Calculations on silicon on the carbon site adjacent to the fluorine interstitial in 4H-SiC (C site with quasi-cubic stacking, spin magnetic moments of 1 μB in the +2 charge state and 0 μB in the +1 charge state, with the +1 state in a metastable atomic configuration) with HISS (remark: one charge is never the lowest (negative U); this method missed its lab check) yield a (2+/+) charge transition level above the VBM of 0.49 eV and a (2+/+) charge transition level below the CBM of 3.20 eV. With HSE06-D3(BJ)//r2SCAN+rVV10 with a CCSD(T) cluster correction, we obtain for the reaction N-SiH3* + N2H4 → N-SiH2(NHNH2)* + H2 (co-reactant's ligand exchange; following N-H* + SiH3(NiPr2) → N-SiH3* + HNiPr2; the grafted Si is bonded to one NH of the surface) on β-Si3N4(0001) slab with 6.0 NH2 and 6.0 NH surface sites per nm² (1.50 nm² supercell) (remark: r2SCAN+rVV10 missed its lab check on barriers; a higher saddle may lie on the way; the saddle covers only a later part of the step) a barrier height ΔE‡ referenced to the adsorbed reactant state of 1.58 eV and a barrier height measured from the separated reactants of 1.15 eV. Calculations on N2O* → N2* + O* on Cp-precovered Ir(111) (1.9 Cp/nm²) (surface cell area 1.61 nm²) with harmonic transition-state theory on r2SCAN+rVV10//rev-vdW-DF2 (remark: the same calculation in rev-vdW-DF2 missed its lab check on clean surfaces' barriers; the layer has a lower arrangement that the search missed; counts from the reactant's rearranged layer; the top may be too high, as its layer is in a higher form than the reactant's) yield a log10 of the reverse rate coefficient in s⁻¹ per surface site at 300 °C, for unit coverages of the reacting species of -7.5 and a log10 of the probability of reaction per impinging gas molecule at 300 °C, provided the layer does not block it of 0.0. Calculations on the etch step (*O)2(*SiCl)SiCl + Cl(g) → (*O)2SiCl2 + *SiCl• (Cl• breaking the Si-Si dimer bond; O inserted in two of its back bonds) on Si(100)-(2×1):Cl with one Cl on each dimer atom (1.18 nm² surface cell) with r2SCAN+rVV10 (remark: this method missed its lab check on barriers; a lower path may exist; its electronic state is in doubt; semilocal DFT tends to lower or remove radicals' barriers) yield a reverse barrier of 2.15 eV.